PET-OMat-S (machine-learned potential) predicts that CoMo in Pm-3m, No. 221 has a total energy with respect to the P4/mmm structure of 131.4 meV per atom.

PBEsol predicts that ordered BaZr$_{0.5}$Ti$_{0.5}$O$_3$ in Fm-3m, No. 225 (remark: doubtful: it includes the strain energy of another functional's geometry) has a total energy with respect to the P4/mmm structure of -12.00 meV per atom.

PBE gives ordered Ba$_{0.5}$Ca$_{0.5}$ZrO$_3$ in Imm2, No. 44 a total energy with respect to the P4/mmm structure of -46.90 meV per atom.

PBE gives ordered BaZr$_{0.5}$Hf$_{0.5}$O$_3$ in P4/mmm, No. 123 (P4mm symmetry prior to optimization) a total energy with respect to the P4/mmm structure of -0.22 meV per atom.

PBE predicts that ordered PbZr$_{0.5}$Ti$_{0.5}$O$_3$ in I4mm, No. 107 has a total energy with respect to the P4/mmm structure of -40.50 meV per atom.

r2SCAN+D3(BJ) predicts that CuH$_2$Li in R-3m, No. 166 (C2/m symmetry prior to optimization) (remark: doubtful: it includes the strain energy of another functional's geometry) has a total energy with respect to the P4/mmm structure of 9.31 meV per atom.